Computed values

compound & symmetry & system & theory & remark & result \\
\hline
amorphous InGaZnO4 (cooled at 3 K/ps) & - & O atom (bonded to 2 In, 1 Ga and 1 Zn; 3.42 Å from the defect) at an O vacancy (charge 0; the missing O was bonded to 1 Ga and 2 Zn; nearest metals Ga at 1.4 Å, Zn at 1.8 Å, Zn at 1.9 Å, Ga at 2.9 Å and Ga at 3.0 Å) & LAK on r²SCAN geometries & such values missed their lab check; a learned potential made the glass & quadrupole coupling C_Q of ¹⁷O 1.59 MHz \\
cubic boron monoarsenide & - & Si$_\text{i}$ center, [defect] = 1×10²⁰ cm⁻³, q = +2, ignoring scattering from mobile carriers & r²SCAN + T-matrix and Boltzmann transport & this method missed its lab check on dopants that give free carriers & mean phonon-defect scattering rate from the force-constant change alone (1.5 THz) 0.22 ns⁻¹; mean phonon-defect scattering rate from the force-constant change alone (2 THz) 0.76 ns⁻¹; mean phonon-defect scattering rate from the force-constant change alone (3 THz) 5.4 ns⁻¹; mean phonon-defect scattering rate from the force-constant change alone (4 THz) 43 ns⁻¹; mean phonon-defect scattering rate from the force-constant change alone (6 THz) 120 ns⁻¹; mean phonon-defect scattering rate from the force-constant change alone (8 THz) 97 ns⁻¹ \\
bare Mo(110) versus α-cristobalite SiO2(101) with 4.9 Si-H per nm² & - & initial uptake of MoCl5 after the inhibitor (dimethylamino)trimethylsilane (100 Pa; a layer with a one-molecule gap in each cell wherever it stays), precursor at 10 Pa & transition-state theory on r²SCAN+rVV10 (no better than guessing on published processes) & this method missed its lab check on sticking probabilities; first steps on ideal surfaces, not a film's selectivity; the limits are for a further step that takes 1 s or no time; this approach missed its lab check on selectivity; uptake on Mo(110) may be too high & lower limit of log10 of the uptake rate on Mo(110) over that on H-terminated cristobalite (250 °C) 9; lower limit of log10 of the uptake rate on Mo(110) over that on H-terminated cristobalite (400 °C) 8; lower limit of log10 of the uptake rate on Mo(110) over that on H-terminated cristobalite (550 °C) 7.4; upper limit of log10 of the uptake rate on Mo(110) over that on H-terminated cristobalite (250 °C) 13.2; upper limit of log10 of the uptake rate on Mo(110) over that on H-terminated cristobalite (400 °C) 11.3; upper limit of log10 of the uptake rate on Mo(110) over that on H-terminated cristobalite (550 °C) 10.1 \\
non-crystalline In–Ga–Zn oxide with [In]:[Ga]:[Zn] = 4:1:1 & - & Zn atom (bonded to 4 O; 2.68 Å from the defect) at interstitial H (charge -1; as a hydroxyl; nearest metals Ga at 2.5 Å, Zn at 2.7 Å, In at 2.7 Å, Zn at 3.1 Å and In at 3.2 Å) & DFT (r2SCAN) & not checked against measurements; a learned potential made the glass; it may ionize in a larger cell; metals trap two of the electrons, and in HSE06 such forms are almost never as stable as charge +1; without the cell's charged background, about 0.2 eV higher per unit of positive charge; with the core hole its sign may differ & initial-state Zn 1s binding-energy shift (relative to its element's mean in the defect-free film) 0.19 eV; initial-state Zn 1s binding-energy shift (relative to the same atom without the defect) 0.36 eV \\
GaAs & F-43m & C on As's site at the As core of the Lomer edge dislocation, Burgers vector 1/2⟨110⟩, line along ⟨110⟩, glide plane (001), core structure: 5/7 ring, one defect per 16.0 Å of line & HSE06 on r²SCAN geometries & the same calculation in r2SCAN missed its lab check in Si; includes the potential of a charged line, which depends on the cell; the crystal between the cell's cores is strongly sheared & binding energy to the dislocation (positive if they attract, charge -1) 1.47 eV \\
the reaction CH3NCH2* → CH3N* + CH2* on Si-terminated CoSi2(111) & - & - & harmonic transition-state theory on RPBE//rev-vdW-DF2 & - & log10 of the forward rate constant in s⁻¹ (200 °C) 3.2; log10 of the forward rate constant in s⁻¹ (300 °C) 5.0; log10 of the forward rate constant in s⁻¹ (400 °C) 6.3; log10 of the backward rate constant in s⁻¹ (300 °C, per site at unit coverages) 4.4; log10 of the reaction probability per collision from the gas (300 °C) -9.2 \\
the gas-phase dissociation GeMe(SiH3)⁻ → Ge(SiH3) + CH3⁻ & - & - & ωB97M-V//ωB97X-D3(BJ) & not checked against measurements & dissociation energy at 0 K 3.85 eV \\
B4 ZnO & - & K on Zn's site, net spin 1 μB at charge 0 and 0 μB at charge -1 & DD-r²SCAN + one-dimensional multiphonon theory with HSE06 coupling & such values missed their lab check badly, and real capture can be far faster & direct multiphonon capture cross-section at 300 K (electron capture at charge 0) 2.2e-21 cm² \\
gaseous Hf(EtCp)⁺ & - & singlet, cation of: (ethylcyclopentadienyl)hafnium & B2GP-PLYP-D3(BJ)//ωB97X-D3(BJ) & a ground state's spin is unsure & electronic energy of the triplet relative to the singlet 0.04 eV \\
Mg2 cluster adsorbed on graphene & - & most stable structure located, not reacted with the substrate & DFT-PBEsol & the same calculation in r2SCAN+rVV10 missed its lab check; a cluster changed between flat and heaped in this method & binding energy per atom against isolated adatoms (positive if bound) 0.08 eV; energy to detach one atom as an isolated adatom 0.17 eV; energy per atom relative to the bulk metal 1.57 eV; binding energy per atom against free atoms (positive if bound) 0.14 eV \\
CH$_3$CH$_2$C* → CH$_3$CHC* + H* on the Al-terminated θ-CuAl$_2$(001) surface & - & - & r²SCAN+rVV10//rev-vdW-DF2 & not checked against measurements & reaction energy (each species adsorbed separately) 0.65 eV \\
gas-phase reaction SbI3 + H2O → SbI2(OH) + HI & - & - & CCSD(T)//PBE0-D3(BJ) & not checked against measurements & reaction enthalpy at 298 K 67.4 kJ/mol \\
gas-phase reaction AlMe2(SiH3) → AlMe(SiH3) + Me & - & - & CCSD(T)//PBE0-D3(BJ) & not checked against measurements & bond dissociation enthalpy at 298 K 335.9 kJ/mol \\
Ag at the Σ13 (510)[001] STGB in fcc Cu & - & 1 solute atom per 0.98 nm² & RPBE & only its sign in r2SCAN was checked against measurements & Rice-Wang change in the work of separation per solute atom (negative if embrittling) (solute at its most stable site on either fracture surface) -0.02 eV \\
the aqueous equilibrium [Au(H2O)4]³⁺ + C3H3N2⁻ ⇌ [Au(C3H4N2)(OH)(H2O)2]²⁺ + H2O & - & ligand, in any protonation state: imidazole & ωB97M-V/SMD//B3LYP-D4 with no outer waters & this method missed its lab check; the method's mean absolute error on like measurements is 8.1 log units & log10 of the binding constant at 25 °C 54.5; standard Gibbs energy of reaction at 25 °C -311.4 kJ/mol \\
fifth intermediate in the aqueous cleavage of the Si-N bond of Si(NHSiH3)(NH2)2-NHSiH3 (a cluster model of silicon nitride) by water (helped by H3PO4) & - & 3 further explicit waters, etchant at 1 mol/L, associative path; at this point: adduct & ωB97M-V/SMD//B3LYP-D4 & - & Si-N Wiberg bond order (bond to the leaving group) 0.42; intrinsic atomic orbital charge on the central Si 1.74 e; intrinsic atomic orbital charge on the leaving N -0.92 e; Si-O Wiberg bond order (new bond) 0.76 \\
unsupported (010) nanosheet comprising 6 cationic layers of m-HfO$_2$ (P21/c) & - & 3 H$_2$O(ads) per side per cell, cell area 26 Å² & r²SCAN+rVV10 & not checked against measurements & surface stress along the cell's 5.09 Å edge (positive if tensile) -1.19 N/m; surface stress perpendicular to the cell's 5.09 Å edge (positive if tensile) -1.20 N/m; magnitude of the shear surface stress along the cell's 5.09 Å edge 0.60 N/m \\
hexagonal Ru (elemental ruthenium) & P6$_3$/mmc & nitrogen atoms inserted at random interstitial positions, defect-to-lattice-site ratio 6.2:100 & r²SCAN on PBEsol geometries & - & rough share of the projected density of states at the Fermi level (on Ru) 99 %; rough share of the projected density of states at the Fermi level (on N) 1 % \\
gas-phase dissociative electron attachment e⁻ + nPr → C2H5 + CH2⁻ & - & parent molecule: propyl radical & ωB97M-V//ωB97X-D3(BJ) & not checked against measurements & thermochemical threshold energy at 0 K 3.54 eV \\
clean (111)-oriented platinum surface & - & one impact of a neutral 6.8 eV Xe atom, polar angle of incidence 45°, impact parameters of 1.30 Å and 0.93 Å with respect to two first-layer Pt atoms, surface temperature 0 K & r²SCAN molecular dynamics & not checked against measurements; one trajectory, not a mean & kinetic energy of the reflected Xe 3.58 eV; share of its energy that the reflected Xe keeps 52.6 %; exit angle of the reflected Xe (from the normal) 54 degrees; scattering angle of the reflected Xe (from its incident direction) 82 degrees \\
bare MgO(100) & - & N atom (bonded to 2 C and Hf, and to Mg of the surface; N-C 1.46 Å, N-Hf 2.15 Å, N-surface Mg 2.29 Å; one of 2 alike) of intact adsorbed Hf(NMe2)4, coverage 0.71 per nm² & HSE06 ΔSCF on r²SCAN+rVV10 geometries & its lab check passed, but had no case like this & core-level N 1s binding energy (from the vacuum level of the adsorbate-free surface, calibrated to one measured line) 402.40 eV \\
HF attack on a WO$_2$(OH)-OWO$_2$OH cluster representing WO$_3$ with W–O bond rupture in aqueous medium & - & 3 extra explicit H2O, [etchant] = 1 M, incoming ligand coordinates to the metal first & LC-ωPBE-D3(BJ)/SMD//B3LYP-D4 & this method missed its lab check; in ωB97M-V/SMD it lies below a neighboring minimum, so is no barrier from that side; includes the metal's uptake of water; the metal may hold too few waters; forms with a further bridge, which can be much lower, were left out & Gibbs energy of the first transition state relative to the separated reactants (W-F forms, 25 °C) -16.9 kJ/mol \\
Si(100)-2×1 with both atoms of every dimer capped by a single H & - & reaction Si-H* + SiCl4 → Si-SiCl3* + HCl (ligand exchange on a hydrogen-ended surface), 1.18 nm² supercell & transition-state theory on RPBE//r²SCAN+rVV10 & not checked against measurements & log10 of the rate of crossing the barrier in s⁻¹ (from the gas at 1 Torr, per free site, 100 °C) -34.7; log10 of the rate of crossing the barrier in s⁻¹ (from the gas at 1 Torr, per free site, 200 °C) -26.9; log10 of the rate of crossing the barrier in s⁻¹ (from the gas at 1 Torr, per free site, 300 °C) -21.8; log10 of the rate of crossing the barrier in s⁻¹ (from the gas at 1 Torr, per free site, 400 °C) -18.2 \\
isolated Kr⁰–Nb⁰ atom pair & - & CM-frame energies, classical scattering off the repulsive wall of the lowest electronic state found & scalar-relativistic r²SCAN & not checked against measurements & momentum-transfer cross section (at 100 eV) 5.00 Å²; momentum-transfer cross section (at 300 eV) 3.05 Å²; momentum-transfer cross section (at 1000 eV) 1.59 Å²; momentum-transfer cross section (at 3000 eV) 0.834 Å² \\
ZrF$_4$ in amorphous form & - & reaction ZrCl* + F* + HCl(g) → ZrCl2* + HF(g) at a top Zr atom (originally bonded to 6 F), 1.39 nm² supercell & ωB97M-V//r²SCAN+rVV10 & not checked against measurements; a state may be metastable; one site of one small amorphous model & reaction energy of the ligand's uptake 0.63 eV \\
organosilicate glass (SiCOH) with CH3/Si = 1 (Si$_{22}$C$_{22}$O$_{33}$H$_{66}$ model) & - & reaction Si-O + NH3 → Si-NH2 + H-O of one molecule with one Si-O bond, attack on Si bonded to 3 O and 1 C, cleaving one typical 1.62 Å bond to O that bridges 2 Si at 150° & rev-vdW-DF2 on r²SCAN+rVV10 geometries & not checked against measurements; the glass is a bond-switching model & energy of the molecule beside the bond before it reacts (relative to the free gas and the empty glass) -0.13 eV \\
freestanding (100)-oriented HfO$_2$ thin film 6 cation layers thick, cut from the ferroelectric orthorhombic Pca2_1 phase & - & polar axis c, 1×2 cell, bare, doped with 1 Si for Hf per 51 Å² cell, dopants in the outermost cation layer & LDA on r²SCAN+rVV10 geometries & the same calculation in r2SCAN+rVV10 missed its lab check; the doped film is only metastable; includes the doped film's leaving its phase with the dopants in the middle & segregation energy from the film's middle (negative if favorable) -0.374 eV per Si \\
dissociation of adsorbed SiH$_4$ into adsorbed SiH$_3$ and H on (CH$_3$)$_3$CN-precovered Mo(110) (2.9 (CH$_3$)$_3$CN per nm²) & - & supercell area of 1.75 nm² & harmonic transition-state theory on rev-vdW-DF2 & this method missed its lab check on clean surfaces' barriers; it may split as it lands & log10 of the forward rate constant in s⁻¹ (200 °C) 11.4; log10 of the forward rate constant in s⁻¹ (300 °C) 11.7; log10 of the forward rate constant in s⁻¹ (400 °C) 11.9 \\
Ni_4 cluster on monolayer MoSe$_2$ & - & no reaction with the surface & HSE06+D3(BJ)//r²SCAN+rVV10 & the same calculation in r2SCAN+rVV10 missed its lab check; rests on an intact structure that is metastable against reacting with the surface; the program warned about an electronic state & energy of the heaped or upright form less the flat-lying form -0.87 eV \\
non-crystalline In–Ga–Zn oxide with [In]:[Ga]:[Zn] = 3:2:1 & - & Ga atom (neighbours O at 1.80, 1.83 and 1.90 Å; nearest metal In at 2.95 Å; 2.37 Å from the defect) with the most spin in its sphere at an O vacancy (charge +1; the missing O was bonded to 1 In, 1 Ga and 1 Zn; nearest metals Zn at 2.1 Å, In at 2.4 Å, Ga at 2.4 Å, Ga at 2.6 Å and Zn at 3.2 Å) & HSE06 on r²SCAN geometries & a learned potential made the glass; this form is never the stable one in HSE06 & net s spin on the atom (in its PAW sphere) 0.066 electrons; net p spin on the atom (in its PAW sphere) 0.093 electrons; net d spin on the atom (in its PAW sphere) 0.015 electrons \\
gas-phase dissociation Ge(vinyl)⁺ → Ge⁺ + C2H3 & - & - & ωB97M-V//ωB97X-D3(BJ) & not checked against measurements & dissociation energy at 0 K 3.93 eV \\
gas-phase protolysis Si(CH3)3(N(CH3)2) + HI → SiI(CH3)2(N(CH3)2) + CH4 & - & - & ωB97X-D3(BJ) & - & Si-I distance (new bond in the first product) 2.47 Å; Si-I Mayer bond order (new bond in the first product) 1.05; Hirshfeld charge on the Si in the first product 0.37 e; H-C distance (new bond in the second product) 1.10 Å; H-C Mayer bond order (new bond in the second product) 1.00 \\